First-principles data

compound	space group	method	remark	ΔEf [eV/atom]	expt.
Nb10SeO3	Amm2	r2SCAN+D3(BJ)	-	-0.92	-
anti-CdCl2-type diyttrium carbide	-	DFT-HSE06	doubtful: it includes the strain energy of another functional's geometry	-0.42	-
Sr2CaZn9	C2/m	DFT-HSE06	doubtful: it includes the strain energy of another functional's geometry	-0.16	-
Cr23C6	Fm-3m	optB86b-vdW	doubtful: it includes the strain energy of another functional's geometry	-0.11	formation enthalpy = -328.44 kJ/mol, or -0.11738 eV/atom (298 K)
BeZn3SeTe3	Cm	BLYP	doubtful: it includes the strain energy of another functional's geometry	-0.54	-
PdPtIn2F12	C2/m	r2SCAN+D3(BJ)	-	-1.98	-
In2AlAs2Sb	Cm	PBEsol+D3	doubtful: it includes the strain energy of another functional's geometry	-0.20	-
Ag7AuSn	Imm2	SevenNet-l3i5 (machine-learned potential)	-	-0.02	-
Ta5Nb3Si6	Amm2	DFT-PBEsol	-	-0.40	-
TlIn3ZrTe4	P-1	DFT-r2SCAN	-	-0.54	-
MnPt2Al	P4/mmm	DFT-PBEsol	not the ground state	-0.66	-
MnRh6Cd5	Cmmm	DFT-PBEsol	-	-0.02	-